Compound  Method  Remark  Result
Fm-3m LaN(100)/P3_121 Te(10-10) interface  r2SCAN+rVV10  -  ideal work of separation 0.91 J m⁻²; closest atomic contact across the interface 2.14 angstrom; interfacial dipole energy -2.22 eV
ZnO(0001)/MoP interface  r2SCAN with HSE06 band edges  this method failed its lab check  n-type SBH 0.97 eV; p-type SBH 1.53 eV